Computed values

TaGa2Al (I4/mmm), (100) surface, 15.2 Å film by HSE06 → calculated electronic band gap 0.00 eV
Ti4NbGa3 (I4/mmm), (100) surface, 4.4 Å film by r²SCAN → mean nearest-neighbour distance 2.605 Å, separation of the film's two opposite outermost atomic planes 2.936 Å, minimum distance between any two atoms 2.589 Å
SrH4N2 (Fddd), Rb substituting for Sr, 1 in 4 by PBEsol (remark: doubtful: it relaxed to a cell whose proportions differ from the given one's by over 8%) → calculated widest band gap in the vicinity of the Fermi level 2.250 eV, calculated E_LUMO − E_HOMO 0.000 eV
Zr2TiSnO8 (Pmma) by DD-RSH-CAM → calculated electronic band gap 4.91 eV
Sr2MgPt4Ga3 (P-4m2, no. 115) by r²SCAN → density of electronic states g(E) within roughly 0.4 eV on either side of the Fermi level 0.431 states/eV per atom
SrAg2GeS4 (110) surface (Pmn21, no. 31), 10.6 Å thin film by HSEsol → calculated min. direct gap 2.944 eV
WMoS2Te2 (Pm, no. 6) by r²SCAN+D3(BJ) → mean interlayer d-spacing 6.579 Å
Ba3Ag8 (Immm, no. 71) by PBEsol → density of electronic states g(E) within roughly 0.4 eV on either side of the Fermi level 0.387 states/eV per atom
In2MnZr2Se6 (C2/m), (110) surface, 10.9 Å film by PBEsol → net magnetic moment μ 0.45 μB per atom
ZrNb3Al2C2 (11-20) surface (P3m1, no. 156), 7.8 Å thin film by optB88-vdW → calculated electronic band gap 0.00 eV
AgCu2Al (110) surface (P4mm, no. 99), 6.5 Å thin film by LDA (remark: doubtful: the k-mesh, or the interpolation on it, may be too coarse) → vacuum work function 4.87 eV
TlAgSnFCl5 (Imm2, no. 44) by r²SCAN (remark: doubtful: the cell and its end members may not have kept one structure) → ΔH_mix relative to Tl2SnFCl5 (I4mm) and Ag2SnFCl5 (I4mm) 1.249 meV per atom
Ti3Co4Zn (R-3m, no. 166) by optPBE-vdW → density of electronic states g(E) within roughly 0.4 eV on either side of the Fermi level 0.743 states/eV per atom, spin polarisation of the electronic states near the Fermi level 27.75 %, maximum local spin moment 0.699 μB
ordered YIn0.2Al0.8 (P4/mmm, no. 123) by LDA → density of electronic states g(E) within roughly 0.2 eV on either side of the Fermi level 0.392 states/eV per atom
In2SeS4 (C2/m) by r²SCAN+D3(BJ) → CBM effective mass 0.33 m₀
FeNiB (Ima2, no. 46) by PBEsol → formation energy -0.29 eV/atom
Ca2MoO5 (I4mm, no. 107) by HSE06 → calculated electronic band gap 4.68 eV
MoCr3Rh4 (I4/mmm), (100) surface, 7.5 Å film by LDA (remark: not the ground state; doubtful: it includes the strain energy of another functional's geometry) → surface energy 3.39 J m⁻²
CoFePd3Ni3 (P4mm) by PBEsol → volume 12.2 Å³ per atom
Rh2Al2Si (P-3m1) by HISS → volume 14.5 Å³ per atom
Sn4Cd2Te5S (Cmmm) by HSE06 → formation energy -0.31 eV/atom
L12-ordered CoPt3, Fe incorporated on the Co sublattice, on 1 of 8 sublattice sites by PBEsol → lattice parameter a 3.833 Å, average nearest-neighbor distance at the 12-coordinate dopant site 2.713 Å, relative change in mean atomic volume 0.252 %
NiBiTe (Pmn21, no. 31), Cu incorporated on the Ni sublattice, on 1 of 8 sublattice sites by r²SCAN+rVV10 → density of electronic states g(E) within roughly 0.4 eV on either side of the Fermi level 0.476 states/eV per atom
Sr2OsRhO6 (R-3, no. 148) by HSE06 → maximum local spin moment 2.078 μB
cotunnite HfO2 (Pnma, no. 62) by RS-DDH → calculated widest band gap in the vicinity of the Fermi level 5.223 eV, calculated E_LUMO − E_HOMO 5.223 eV; vs lab value: HfO2 (phase not stated): band gap = 5.68 eV
ordered Hf0.5Zr0.5Ag (P4mm, no. 99) by WC → density of electronic states g(E) within roughly 0.4 eV on either side of the Fermi level 0.536 states/eV per atom
Sr2Pt4AlGe3 (P-4m2, no. 115), In incorporated on the Ge sublattice (4-fold site), on 1 of 12 sublattice sites by PET-OMAD-S (machine-learned potential) → substitution energy E_sub 0.41 eV
Ca2SnO4 (Pbam, no. 55), Zr incorporated on the Ca sublattice, on 1 of 8 sublattice sites by HSE06 (remark: doubtful: it includes the strain energy of another functional's geometry) → substitution energy E_sub 1.16 eV
MnCo3 (I4/mmm, no. 139) by MACE-MPA-0 (machine-learned potential) → Voigt–Reuss–Hill shear modulus 76.32 GPa, VRH-averaged elastic modulus E 193.5 GPa, stiffness matrix element C11 187.1 GPa, stiffness matrix element C12 114.6 GPa, stiffness matrix element C13 112.8 GPa, stiffness matrix element C33 194.1 GPa
Ag3LaGa2O6 (C2/m, no. 12) by LDA (remark: doubtful: it includes the strain energy of another functional's geometry) → formation energy -1.65 eV/atom
Ba2RuFeO6 (Fm-3m, no. 225), S incorporated on the O sublattice, on 1 of 24 sublattice sites by r²SCAN (remark: not the ground state; doubtful) → substitution energy E_sub 3.55 eV
Ba2Mg3Pt2 (110) surface (C2/m, no. 12), 12.0 Å thin film by WC → vacuum work function 2.40 eV